Computed values

| Compound | Functional | Remark | Reaction energy E$_{rxn}$, non-interacting separate adsorbates [eV] |
|---|---|---|---|
| transfer of CH$_3$ from adsorbed Ru(CH$_3$) to the Ru(0001) surface, leaving a Ru adatom | r2SCAN+rVV10//rev-vdW-DF2 | this method puts whole depositions too far uphill | -0.13 |